HSE06 ΔSCF gives an O atom (bonded to 4 Al at 1.78 to 2.10 Å; 3.2 Å into the amorphous Al2O3 from the interface) in a stack of amorphous Al2O3 film on a β-Ga2O3(-201) substrate (remark: atoms' shifts narrowly missed their lab check; one small model of the interface; the glass has partly ordered; includes this model's interface dipole) an O 1s photoemission peak shift on the binding-energy scale, measured from the mean position inside the β-Ga2O3 of 0.26 eV.

TASK gives H interstitial near the GeO2–Ge(001) interface (distance to interface 1 = 1.7 Å, in a-GeO2, CN(O) = 1 at q = +1, CN(H) = 1 at q = -1) (remark: one site in one model; its rebonding leaves an atom further out short of a bond; the defect moves or rebonds away from this site; the H stays a proton, with its electrons on the stack's own atoms; its depth differs with its charge; the same calculation in HSE06 missed its lab check) an effective correlation energy U_eff at charge state 0 of -1.32 eV.